Compound; Space group; System; Method; Result
Pb3SnS4; R-3m; +2.4% biaxial strain in (0001), no Poisson relaxation; DFT (r2SCAN); "mean distance to the nearest neighbour 3.007 Å; shortest distance from S to its first shell of neighbours 2.974 Å; longest distance from S to its first shell of neighbours 3.032 Å"
Hg2Zn3S3Te2; R3m; on the lattice of Cd2Zn3S3Te2; DFT (r2SCAN); "mean distance to the nearest neighbour 2.447 Å; mean distance from the Hg site to its 4 nearest neighbours 2.660 Å"
TlSbF6; R-3m; strained +1.5% in shear between [1-100] and [11-20]; DFT (r2SCAN); "mean distance to the nearest neighbour 2.035 Å; shortest distance from Tl to its first shell of neighbours 2.989 Å; longest distance from Tl to its first shell of neighbours 3.145 Å"
LaSc2InN4; Pmmm; at the lattice parameters of YSc2InN4; DFT (r2SCAN); "mean distance to the nearest neighbour 2.265 Å; mean distance from the La site to its 6 nearest neighbours 2.388 Å"
Nb5Cr; Cmmm; -3.6% biaxial strain in (010), no Poisson relaxation; DFT (r2SCAN); "mean distance to the nearest neighbour 2.661 Å; shortest distance from Cr to its first shell of neighbours 2.616 Å; longest distance from Cr to its first shell of neighbours 2.755 Å"
InAl3AsSb3; R3m; at the lattice parameters of GaAl3AsSb3; DFT (r2SCAN); "mean distance to the nearest neighbour 2.573 Å; mean distance from the In site to its 4 nearest neighbours 2.722 Å"
Ti2HfRh3; P4/mmm; on the lattice of Ti2NbRh3; DFT (r2SCAN); "mean distance to the nearest neighbour 2.657 Å; mean distance from the Hf site to its 12 nearest neighbours 2.898 Å"
HfS2; R-3m; +1% strain along [0001], no Poisson relaxation; HSE06+D3; "mean distance to the nearest neighbour 2.533 Å; shortest distance from S to its first shell of neighbours 2.533 Å; longest distance from S to its first shell of neighbours 2.533 Å"
Zn3MoO6; R3; +2% biaxial strain in the (0001) plane, other dimensions held; DFT (r2SCAN); "mean distance to the nearest neighbour 1.890 Å; shortest distance from Mo to its first shell of neighbours 1.794 Å; longest distance from Mo to its first shell of neighbours 1.794 Å"
cubic Hf3N4; I-43d; +3% strain along [110], no Poisson relaxation; DFT (r2SCAN); "mean distance to the nearest neighbour 2.171 Å; shortest distance from Hf to its first shell of neighbours 2.165 Å; longest distance from Hf to its first shell of neighbours 2.646 Å"
Cu2Si; P-62m; at the lattice parameters of Pd2Si; DFT (r2SCAN); "mean distance to the nearest neighbour 2.430 Å; mean distance from the Cu site to its first shell of neighbours 2.656 Å"
W2AlGaS8; Cm; strained +4.5% in shear between [010] and [100]; DFT (r2SCAN); "mean distance to the nearest neighbour 2.316 Å; shortest distance from Ga to its first shell of neighbours 2.313 Å; longest distance from Ga to its first shell of neighbours 2.500 Å"